DFT results

H in Ir with 50 ppm of Ti impurities (−1.5 GPa, 600 °C) by VASP (PBEsol) (remark: positive pressure is hydrostatic tension) => hopping barrier 0.524 eV, binding energy of the trap 0.124 eV, log₁₀ of the effective diffusivity D_eff in m²/s -9.583, common logarithm of the apparent Sieverts' law solubility coefficient in mol/(m³ √Pa) -5.07
H in Cu with 1000 ppm of Ti impurities (+1.5 GPa, 136 °C) by VASP (PBEsol) (remark: positive pressure is hydrostatic tension) => hopping barrier 0.399 eV, binding energy of the trap 0.0902 eV, log₁₀ of the effective diffusivity D_eff in m²/s -11.28
hydrogen in copper with 100 ppm of zirconium at 150°C by our DFT code (LDA) => hopping barrier 0.406 eV, binding energy of the trap 0.107 eV
H in Ir with 100 ppm Pd at 450 °C by VASP (PBEsol) => hopping barrier 0.513 eV, binding energy of the trap 0.193 eV, log₁₀ of the effective diffusivity D_eff in m²/s -10.10, common logarithm of the apparent Sieverts' law solubility coefficient in mol/(m³ √Pa) -5.87
H in Mo with 10 ppm of Sc impurities (+0.8 GPa, 250 °C) by DFT-PBE (remark: positive pressure is hydrostatic tension) => hopping barrier 0.119 eV, binding energy of the trap 0.264 eV